Simulation summary

* TlMnF4 [C2/c, no. 15]: r2SCAN+U C11 66.9 GPa, C12 21.9 GPa, C13 37.1 GPa, C22 55.5 GPa, C23 31.1 GPa, C33 41.2 GPa
* CaY2Co [C2/m, no. 12]: r2SCAN C11 77.9 GPa, C12 20.5 GPa, C13 21.2 GPa, C22 63.9 GPa, C23 19.9 GPa, C33 48.5 GPa
* La2RhPt [P21/m]: r2SCAN C44 22.6 GPa, C55 20.8 GPa, C66 33.5 GPa, C15 0.7 GPa, C25 -0.4 GPa, C35 -8.3 GPa
* Sc3RhGaAl2Ge2 [Amm2, no. 38]: r2SCAN C11 211 GPa, C12 70.6 GPa, C13 74.2 GPa, C22 202 GPa, C23 56.4 GPa, C33 200 GPa
* Ca2B5 [C2/c, no. 15]: r2SCAN C11 180 GPa, C12 8.6 GPa, C13 61.8 GPa, C22 256 GPa, C23 39.0 GPa, C33 228 GPa
* SrPtP [P213]: r2SCAN C11 129 GPa, C12 77.5 GPa, C44 42.3 GPa
* Mg3NiRh2 [Cmmm, no. 65]: r2SCAN C11 208 GPa, C12 54.6 GPa, C13 89.6 GPa, C22 205 GPa, C23 84.5 GPa, C33 168 GPa
* Ca3Si2P4 [P21/c, no. 14]: r2SCAN C44 54.7 GPa, C55 53.3 GPa, C66 43.0 GPa, C15 -9.1 GPa, C25 9.6 GPa, C35 -2.4 GPa
* Na2Ni(SO4)2·4H2O [P21/c]: r2SCAN+U C46 -3.6 GPa
* C7H8ClNO6 [P-1, no. 2]: r2SCAN+rVV10 C24 1.7 GPa, C25 -1.8 GPa, C26 9.8 GPa, C34 -2.4 GPa, C35 -3.0 GPa, C36 3.3 GPa
* MnAl2 [I41/amd, no. 141]: r2SCAN C11 175 GPa, C12 56.1 GPa, C13 56.6 GPa, C33 174 GPa, C44 84.4 GPa, C66 90.0 GPa
* TiSbTe4 [C2/m, no. 12]: r2SCAN+rVV10 C11 45.0 GPa, C12 20.2 GPa, C13 28.0 GPa, C22 63.1 GPa, C23 28.9 GPa, C33 59.0 GPa
* La8Ag2Zn [C2/m, no. 12]: r2SCAN C46 -0.6 GPa
* τ-MnAl [P4/mmm]: r2SCAN C11 228 GPa, C12 21.9 GPa, C13 67.3 GPa, C33 119 GPa, C44 124 GPa, C66 73.5 GPa
* ZrCoRhSn [F-43m, no. 216]: r2SCAN C11 230 GPa, C12 138 GPa, C44 93.6 GPa
* C8H12Cl2CuN6 [P21/c, no. 14]: r2SCAN+rVV10 C11 40.0 GPa, C12 15.9 GPa, C13 14.5 GPa, C22 27.2 GPa, C23 11.1 GPa, C33 14.7 GPa
* RaBi2O6 [P-31m]: r2SCAN C11 154 GPa, C12 83.2 GPa, C13 42.8 GPa, C33 81.9 GPa, C44 28.9 GPa, C15 12.8 GPa
* MnAl(HPO4)2(OH)·6H2O [P-1, no. 2]: r2SCAN+U+rVV10 C11 114 GPa, C12 22.7 GPa, C13 30.2 GPa, C22 56.8 GPa, C23 28.2 GPa, C33 86.4 GPa
* TiVMn [Imma, no. 74]: r2SCAN C11 224 GPa, C12 45.9 GPa, C13 33.9 GPa, C22 237 GPa, C23 91.0 GPa, C33 196 GPa
* Sn2OF5 [C2/m, no. 12]: r2SCAN C44 23.9 GPa, C55 28.2 GPa, C66 9.9 GPa, C15 25.4 GPa, C25 -4.7 GPa, C35 -3.2 GPa
* Ruddlesden-Popper Sr4Ru3O10 [I4/mmm, no. 139]: r2SCAN C11 341 GPa, C12 81.1 GPa, C13 83.1 GPa, C33 311 GPa, C44 69.6 GPa, C66 68.7 GPa
* Na2In [C2221, no. 20]: r2SCAN C11 23.8 GPa, C12 13.9 GPa, C13 7.0 GPa, C22 27.3 GPa, C23 13.8 GPa, C33 31.3 GPa
* C22H16N2O2 [P-1]: r2SCAN+rVV10 C24 -1.5 GPa, C25 -0.8 GPa, C26 15.6 GPa, C34 -3.6 GPa, C35 14.9 GPa, C36 -1.0 GPa
* CsS3 [P-1, no. 2]: r2SCAN+rVV10 C11 20.2 GPa, C12 7.4 GPa, C13 13.9 GPa, C22 31.7 GPa, C23 10.6 GPa, C33 31.9 GPa
* Ca3La2Rh2 [C2/m, no. 12]: r2SCAN C46 -2.9 GPa
* La3Ge2Si2 [C2/m, no. 12]: r2SCAN C46 -5.5 GPa
* Zr3Zn2Ga [Cmmm]: r2SCAN C44 83.9 GPa, C55 85.4 GPa, C66 4.1 GPa
* Ca3Pd4Sn2 [C2/m, no. 12]: r2SCAN C11 76.3 GPa, C12 45.4 GPa, C13 46.9 GPa, C22 138 GPa, C23 68.7 GPa, C33 113 GPa
* Mg3Pd2Cu [Cmmm, no. 65]: r2SCAN C44 59.7 GPa, C55 60.2 GPa, C66 8.8 GPa
* Zr4CON2 [P2/m, no. 10]: r2SCAN C11 424 GPa, C12 138 GPa, C13 154 GPa, C22 424 GPa, C23 153 GPa, C33 389 GPa
* NiRuZnAl [Pmmm]: r2SCAN C11 269 GPa, C12 155 GPa, C13 156 GPa, C22 340 GPa, C23 91.0 GPa, C33 332 GPa
* TiNbCo4 [F-43m, no. 216]: r2SCAN C11 261 GPa, C12 165 GPa, C44 110 GPa